Calculated properties

Formula & System & Method & Remark & Apparent activation energy relative to the gas-phase reactant [eV] \\
\hline
ethyl-to-ethylidene step CpRu(CO)2Et* → CpRu(CO)2(CHCH3)* + H* on Ru(10-15) with a precoverage of 4.1 C$_2$H$_5$ per square nanometre & supercell area of 1.69 nm² & optB88-vdW//rev-vdW-DF2 & the same calculation in rev-vdW-DF2 missed its lab check on clean surfaces' barriers; any barrier to entering the layer is left out & -1.82 \\